Computed values

Calculations on Pr$_{5}$Sn$_{4}$ in Pnma, #62 with r2SCAN meta-GGA (remark: 4f levels left out) yield a D(E$_{F}$) with spin-orbit interaction of 0.47 per eV per atom.
With r2SCAN meta-GGA, we obtain for MgHfCu$_{2}$ in P4/mmm, #123 a D(E$_{F}$) with spin-orbit interaction of 0.46 per eV per atom and a cohesive energy per atom with spin-orbit coupling (SOC) of 3.97 eV/atom.
With r²SCAN+rVV10, we obtain for AuSiTe in C2/m, #12 a D(E$_{F}$) with spin-orbit interaction of 0.30 per eV per atom.
With r2SCAN meta-GGA, we obtain for Mg$_{2}$HfZr$_{3}$N$_{6}$ in C2/m, #12 a D(E$_{F}$) with spin-orbit interaction of 0.23 per eV per atom and a cohesive energy per atom with spin-orbit coupling (SOC) of 6.30 eV/atom.
With r²SCAN+rVV10, we obtain for Ba4Ge2Bi5 in P2/m a D(E$_{F}$) with spin-orbit interaction of 0.37 per eV per atom.
Calculations on TiNbVSn in F$\bar{4}$3m, #216 with r2SCAN meta-GGA yield a D(E$_{F}$) with spin-orbit interaction of 0.08 per eV per atom.
Calculations on Ti$_{5}$WIn$_{2}$ in I4/mmm, #139 with r2SCAN meta-GGA yield a D(E$_{F}$) with spin-orbit interaction of 0.57 per eV per atom.
With r2SCAN meta-GGA, we obtain for Ta$_{5}$VSn$_{2}$ in P$\bar{4}$m2, #115 a D(E$_{F}$) with spin-orbit interaction of 0.93 per eV per atom.